r2SCAN meta-GGA predicts that YPd6Bi (P4/mmm) has a density of states within about 0.4 eV of the Fermi level of 0.413 states/eV per atom. DFT (PBEsol) predicts that the (010) surface of MnFe3Co (Cm) (7.9 Å film) has a mean distance to the nearest neighbour of 2.378 Å, a distance between the film's outermost nuclei of 5.965 Å and a shortest distance between two atoms of 2.352 Å. rMS-RPBEl predicts that the V_Hf^{×} defect (14-fold site) in Hf2Pd2Cu2InGa (P-4m2) (32-atom supercell) has a density of states within about 0.4 eV of the Fermi level of 0.430 states/eV per atom. DFT-LDA predicts that SrCaCuN (Cmcm) has a theoretical band gap of 0.00 eV. SOGGA gives Ba3Mg2In7 (R-3m) (remark: doubtful: it includes the strain energy of another functional's geometry) a formation energy of -0.40 eV per atom. PET-OMat-S (machine-learned potential) predicts that a neutral Si vacancy (site 2 of 4) in Sn3Si4 (C2/m) (42-atom cell, Sn-rich) has a formation energy of 1.82 eV. HISS+SOC gives Fr5Br2I3 (C2/m) a theoretical smallest direct gap of 4.461 eV and a hole mass (harmonic mean over directions) of 1.714 m_e. PET-OMAD-S (machine-learned potential) gives the (100) surface of BaYBi (I4/mmm) (4.9 Å film) a surface energy of 0.55 J/m².